Simulation summary

tetragonal AlSi<sub>2</sub>As (I-42d, no. 122) by r2SCAN+rVV10 -> enthalpy of formation 0.07 eV/atom
tetragonal thallium manganese fluoride (Tl<sub>2</sub>MnF<sub>6</sub>) (P4/nmm, no. 129) by HSE06 hybrid DFT -> enthalpy of formation -2.22 eV/atom
triclinic TlSr<sub>2</sub>PoO<sub>6</sub> (P-1, no. 2) by r2SCAN meta-GGA -> enthalpy of formation -1.85 eV/atom
rhombohedral indium aluminum oxide (InAl<sub>3</sub>O<sub>6</sub>) (R32, no. 155) by r2SCAN meta-GGA -> theoretical E<sub>gap</sub> 4.51 eV